DFT results

* α-cristobalite SiO$_2$(101) slab bearing 4.9 single silanols (≡Si-OH) per square nanometer of surface, band of the Si-O stretch of OH bonded to Hf and Si (one mode per cell) at the reacting site after the step Hf-O-H* + Ti(OMe)4 → Hf-O-Ti(OMe)3* + MeOH (earlier: HfCl4 binds at O-H and loses Cl as HCl, then H2O replaces the grafted group's Cl with OH, releasing HCl (three times)), simulation cell of 1.6 nm²: r²SCAN+rVV10 (remark: such values missed their lab check in r2SCAN+rVV10; the product may have lower forms) harmonic wavenumber 851 cm-1, harmonic wavenumber with D in place of H 860 cm-1
* O/Mo(110) (2×1), 0.5 ML in threefold hollow sites, band of the antisymmetric C-H stretch of CH3 bonded to N (3 modes per cell) at the reacting site after the step SiMe3(NMe2) → SiMe3* + NMe2*, simulation cell of 1.1 nm²: DFT-PBEsol (remark: such values missed their lab check in r2SCAN+rVV10; the product may have lower forms) harmonic wavenumber (intensity-weighted mean) 2975 cm-1
* AlN(10-10) surface with each top-layer Al capped by one NH$_2$ and each top-layer N by one H, band of the scissor of NH2 bonded to Al and Hf (one mode per cell) at the reacting site before the step N-H* + N-Hf(NH2)3* → (N)2Hf(NH2)2* + NH3 (earlier: HfCl4 binds at N-H and loses Cl as HCl, then NH3 replaces the grafted group's Cl with NH2, releasing HCl (three times)), simulation cell of 0.9 nm²: DFT-PBEsol (remark: another conformer than in r2SCAN+rVV10) harmonic wavenumber 1519 cm-1
* zinc-blende ZnS(110), with one H2S for each top Zn, a third of them split into SH and H, band of the Mo-S stretch of S bonded to Mo and Zn (one mode per cell) at the reacting site after the step S-H* + MoO2Cl2 → S-MoO2Cl* + HCl, 1.2 nm² cell: rev-vdW-DF2 (remark: the product may have lower forms) harmonic wavenumber 448 cm-1
* theta-Al$_2$O$_3$ (C2/m), Si–H defect pair (Si$_{Al}$–H$_{i}$), charge 0, C1 symmetry, local vibrational mode: the 3rd highest of 3, a bend or wag of H across its bonds to Si and Al: DFT (r2SCAN) harmonic wavenumber 1327 cm-1
* zinc-blende AlAs (F-43m), O on As's site next to Si on Al's site, charge 0, C3v symmetry, local vibrational mode: the 3rd highest of 8, 2-fold degenerate, in a phonon gap: DFT (r2SCAN) (remark: its lab check passed, but had no case like this; less sure, as it changed much with one k-point) harmonic wavenumber 305 cm-1, harmonic wavenumber (³⁰Si in place of ²⁸Si at the defect's Si) 301 cm-1
* Ru(0001) with 0.25 ML of O in hcp hollows, (2×2), band of the symmetric Ru-O stretch of O bonded to Hf and two Ru (one mode per cell) at the reacting site after the step HfCl4 → HfCl3* + Cl*, simulation cell of 1.0 nm²: rev-vdW-DF2 (remark: such values missed their lab check in r2SCAN+rVV10; the product may have lower forms) harmonic wavenumber 377 cm-1
* 3C-SiC (F-43m), O–H defect pair (O$_{C}$–H$_{i}$), 3C polytype, charge +1, C2v symmetry, local vibrational mode: the highest of 3: DFT (r2SCAN) harmonic wavenumber 1848 cm-1, harmonic wavenumber (90-site cell, one k-point) 1872 cm-1, harmonic wavenumber (D in place of the defect's H) 1330 cm-1
* α-Ge, C–F defect pair (C$_{Ge}$–F$_{i}$), at the measured lattice, charge -1, C2v symmetry, local vibrational mode: the 3rd highest of 3: DFT-PBEsol (remark: the cell may be too small) harmonic wavenumber (64-site cell, one k-point) 468 cm-1
* rutile GeO$_2$ (P4$_2$/mnm), As–Si defect pair (AsGe–SiGe), charge -1, C2v symmetry, local vibrational mode: the only one, in a phonon gap: PBEsol at r²SCAN's lattice (remark: its lab check passed, but had no case like this; may lie within the host's longitudinal optical band) harmonic wavenumber 476 cm-1
* pristine Ir(111) slab, band of the rock of CH3 bonded to N (the 2nd highest in wavenumber of 3 such; one mode per cell) at the reacting site before the step SiMe3* → SiMe2* + Me* (earlier: SiMe3(NMe2) dissociates at its bond to NMe2), simulation cell of 1.0 nm²: DFT-PBEsol (remark: such values missed their lab check in r2SCAN+rVV10) harmonic wavenumber 1073 cm-1
* pristine Rh(111) slab, band of the bend of CH bonded to two C and Rh (mixed with the C-C stretch of CH bonded to two C and Rh; the 3rd highest in wavenumber of 6 such; 2 modes per cell) at the reacting site after the step RuCp2 → Ru(C5H5)* + C5H5*, simulation cell of 1.0 nm²: DFT-PBEsol (remark: such values missed their lab check in r2SCAN+rVV10; the product may have lower forms) harmonic wavenumber (intensity-weighted mean) 1016 cm-1
* cubic BAs (F-43m), interstitial H, charge 0, C3v symmetry, local vibrational mode: the highest of 4, mainly a stretch of B-H: PBEsol at r²SCAN's lattice (remark: rough, as the stretch pulls hard on its neighbours) harmonic wavenumber (64-site cell, one k-point) 2333 cm-1
* pristine Cu(100) slab, band of the antisymmetric N-C stretch of CH3 bonded to N (mixed with the rock of CH3 bonded to N; one mode per cell) at the reacting site after the step SiMe3(NMe2) → SiMe3* + NMe2*, simulation cell of 1.0 nm²: DFT-PBEsol (remark: such values missed their lab check in r2SCAN+rVV10; the product may have lower forms) harmonic wavenumber 1132 cm-1
* 2H-MoS2 (P63/mmc), N on S's site next to Re on Mo's site, 2H polytype, at the measured lattice, charge 0, Cs symmetry, local vibrational mode: the highest of 4: RPBE harmonic wavenumber 569 cm-1
* ZB GaAs, Si–Te defect pair (SiAs–TeAs), charge 0, Cs symmetry, local vibrational mode: the highest of 3: PBEsol at r²SCAN's lattice harmonic wavenumber (64-site cell, one k-point) 398 cm-1
* amorphous InGaZnO$_4$ slab bearing 6.9 OH per square nanometer of surface, loss peak (mostly the O-H stretch of OH bonded to Ga) in the infrared difference spectrum (after less before, reacting groups only, field normal to the surface, 20 cm-1 line width) of the step O-H* + HfCl4 → O-HfCl3* + HCl, simulation cell of 1.2 nm²: r²SCAN+rVV10 (remark: such values missed their lab check in r2SCAN+rVV10; one small patch, and a learned potential made the glass; the product may have lower forms) harmonic wavenumber 3814 cm-1
* hydroxylated monoclinic HfO2(-111), with 2.3 terminal OH and 2.3 bridging OH per nm², band of the Hf-O stretch of O bonded to Hf and Si (mixed with the skeletal bend at Si bonded to two C, N and O; one mode per cell) at the reacting site after the step O-H* + SiMe2(NMe2)2 → O-SiMe2(NMe2)* + HNMe2, 1.3 nm² cell: DFT-PBEsol (remark: such values missed their lab check in r2SCAN+rVV10; the product may have lower forms; less sure, as it couples to atoms that were held) harmonic wavenumber 473 cm-1
* cubic Y2O3 (Ia-3), Zr on Y's site next to interstitial O, charge -2, C1 symmetry, local vibrational mode: the 2nd highest of 2: PBEsol at r²SCAN's lattice (remark: its lab check passed, but had no case like this; may lie within the host's longitudinal optical band) harmonic wavenumber 605 cm-1
* wurtzite GaN (P63mc), B on Ga's site next to interstitial Be, charge 0, C1 but nearly Cs symmetry, local vibrational mode: the 4th highest of 13: DFT (r2SCAN) harmonic wavenumber 848 cm-1, harmonic wavenumber (¹⁰B in place of ¹¹B at the defect's B) 851 cm-1
* wurtzite ZnO, Al–Cu defect pair (AlZn–CuZn), charge +1, Cs symmetry, local vibrational mode: the 3rd highest of 7, mainly a stretch of O-Al: RPBE at r²SCAN's lattice (remark: its lab check passed, but had no case like this) harmonic wavenumber 690 cm-1
* rutile SnO$_2$ (P4$_2$/mnm), N–Zn defect pair (NO–ZnSn), charge +3, C1 symmetry, local vibrational mode: the highest of 3: PBEsol at r²SCAN's lattice (remark: its lab check passed, but had no case like this) harmonic wavenumber 1235 cm-1
* adsorbate-free MgO(100), band of the umbrella of CH3 bonded to Mg and Si (one mode per cell) at the reacting site after the step SiMe3(NMe2) → SiMe3* + NMe2*, simulation cell of 1.4 nm²: r²SCAN+rVV10 (remark: such values missed their lab check in r2SCAN+rVV10; the product may have lower forms) harmonic wavenumber 1245 cm-1, harmonic wavenumber with D in place of H 976 cm-1
* zinc-blende GaP (F-43m), Cd on Ga's site next to Si on Ga's site, charge 0, Cs symmetry, local vibrational mode: the 3rd highest of 3: HSE06 at r²SCAN's lattice harmonic wavenumber (64-site cell, one k-point) 461 cm-1
* hydroxylated (001) surface of monoclinic ZrO$_2$ with 7.5 bridging OH groups per nm², band of the antisymmetric deformation of CH3 bonded to Si (6 modes per cell) at the reacting site after the step O-H* + SiMe3(NMe2) → O-SiMe3* + HNMe2, simulation cell of 1.1 nm²: r²SCAN+rVV10 (remark: such values missed their lab check in r2SCAN+rVV10; the product may have lower forms) harmonic wavenumber (intensity-weighted mean) 1454 cm-1, harmonic wavenumber with D in place of H 1049 cm-1
* clean Si(001)-2×1, band of the bend of SiH bonded to three Si (2 modes per cell) at the reacting site after the step GeH3CH3(g) → GeH2CH3* + H* (at the two atoms of one dimer (bare Si and bare Si)), 2.4 nm² cell: rev-vdW-DF2 (remark: the product may have lower forms) harmonic wavenumber (intensity-weighted mean) 592 cm-1
* bare h-La$_2$O$_3$(0001), band of the rock of CH3 bonded to N (mixed with the antisymmetric N-C stretch of CH3 bonded to N; the 3rd highest in wavenumber of 4 such; one mode per cell) at the reacting site after the step SiMe3(NMe2) → SiMe3* + NMe2*, simulation cell of 1.2 nm²: DFT-PBEsol (remark: such values missed their lab check in r2SCAN+rVV10; the product may have lower forms) harmonic wavenumber 1022 cm-1
* pristine Ag(111) slab, band of the rock of CH3 bonded to Si (mixed with the antisymmetric Si-C stretch of CH3 bonded to Si; the 2nd highest in wavenumber of 3 such; 2 modes per cell) at the reacting site after the step SiMe3(NMe2) → SiMe3* + NMe2*, simulation cell of 1.2 nm²: rev-vdW-DF2 (remark: such values missed their lab check in r2SCAN+rVV10; the product may have lower forms) harmonic wavenumber (intensity-weighted mean) 713 cm-1
* cubic diamond (C), Mg–H defect pair (Mg$_{C}$–H$_{i}$), charge -1, Cs symmetry, local vibrational mode: the 2nd highest of 4, mostly of atoms other than the defect's H and Mg: DFT (r2SCAN) (remark: may depend on the cell's size and k-points) harmonic wavenumber 1397 cm-1
* β-Ga$_2$O$_3$, Be–Fe defect pair (BeGa–FeGa), charge +1, at a 4-fold site of Ga and a 6-fold site of Ga, C1 symmetry, local vibrational mode: the 2nd highest of 2: DFT (r2SCAN) (remark: its lab check passed, but had no case like this; may lie within the host's longitudinal optical band) harmonic wavenumber 857 cm-1
* zinc-blende ZnSe (F-43m), Al on Zn's site next to In on Zn's site, charge 0, Cs symmetry, local vibrational mode: the 3rd highest of 3: DFT (r2SCAN) harmonic wavenumber 281 cm-1, harmonic wavenumber (64-site cell, one k-point) 271 cm-1
* ordered Hf$_{0.5}$Zr$_{0.5}$O$_2$ (Pc), Al–N defect pair (AlZr–NO), polar orthorhombic phase, Hf and Zr in alternate (001) planes, charge +1, at a 3-fold site of O, C1 symmetry, local vibrational mode: the only one, mainly a stretch of O-N: HSE06 at r²SCAN's lattice (remark: its lab check passed, but had no case like this) harmonic wavenumber 1001 cm-1